DFT results

With PBEsol, we obtain for FeCo2Ga3 (P4/mmm, tetragonal) a magnetic moment of 0.04 μB/atom. Calculations on Eu2Pt (Fm-3m, cubic) with HSE06 yield a magnetic moment of 4.71 μB/atom. With LDA, we obtain for PtNi7 (P-6m2, hexagonal) (lattice fixed to that of CoNi7) a magnetic moment of 0.55 μB/atom. With PBEsol, we obtain for Cr3Co (Pm-3n) (+1.6% uniaxial strain along [001], other dimensions held) a magnetic moment of 0.35 μB/atom. With PBEsol, we obtain for Fe3Co4Pd (Pm) (+1.5% biaxial strain in the (001) plane) a magnetic moment of 1.87 μB/atom. Calculations on RbCuInF6 (P312, trigonal) with HSE06 yield a magnetic moment of 0.11 μB/atom. Calculations on CrAsS2 (C2/m, monoclinic) (lattice fixed to that of CrSbS2) with r²SCAN+rVV10 yield a magnetic moment of 0.00 μB/atom. In the lab, FeB (FeB type, Pnma) shows a saturation moment per atom of 0.56 μB (bulk magnetic measurements). With PBEsol, we obtain for iron monoboride (Pnma, orthorhombic) (FM) a magnetic moment of 0.55 μB/atom. Calculations on SrLaVO4 (Fmm2, orthorhombic) with HISS yield a magnetic moment of 0.29 μB/atom. With PBEsol+U, we obtain for Ta2MoO6 (P-31m) a magnetic moment of 0.41 μB/atom. Calculations on RuFeZn4 (Pmmm, orthorhombic) with optB88-vdW yield a magnetic moment of 0.33 μB/atom. Calculations on double perovskite LiLa2RuO6 with r²SCAN+rVV10 yield a magnetic moment of 0.30 μB/atom. With r²SCAN+rVV10, we obtain for MnNi6Cu (P4/mmm, tetragonal) a magnetic moment of 0.92 μB/atom. With LDA, we obtain for CrAs2S4 (P-1, triclinic) a magnetic moment of 0.00 μB/atom. With PBEsol+U, we obtain for Tl2MnSnTe4 (I-42m, tetragonal) (+2% isotropic strain within the (001) plane) a magnetic moment of 0.00 μB/atom. With MVS, we obtain for VPd3 (P63/mmc) (+1.5% biaxial strain in the (0001) plane) a magnetic moment of 0.37 μB/atom.